{"compound": "Si adatom on Ni/Si-terminated δ-Ni2Si(001)", "system": "ideal bulk truncation, energetically most favorable termination", "method": "r2SCAN + transition-state theory with r2SCAN vibrations", "remark": "this method missed its lab check on pure metals' adatoms; its lowest form is Ni vacancy plus Si adatom plus Ni adatom; this ideal face wouldn't be stable in equilibrium", "base-10 logarithm of the defect diffusion coefficient (cm²/s) parallel to [010] at 300 °C": -7.9, "log10 [δ_sD_s (cm³/s)] along [010], 100 °C, stoichiometric compound": -29.6, "log10 [δ_sD_s (cm³/s)] along [010], 300 °C, stoichiometric compound": -22.8, "log10 [δ_sD_s (cm³/s)] along [010], 400 °C, stoichiometric compound": -20.9}
{"compound": "adatom of silicon on the C11b-phase MoSi2(103) surface terminated by both Mo and Si atoms", "system": "surface reconstruction not considered", "method": "RPBE + transition-state theory with r2SCAN vibrations", "remark": "the same calculation in r2SCAN missed its lab check on pure metals' adatoms; this ideal face wouldn't be stable in equilibrium", "decimal logarithm of the defect diffusivity in cm²/s for surface migration across [010] at 300 °C": -9.2}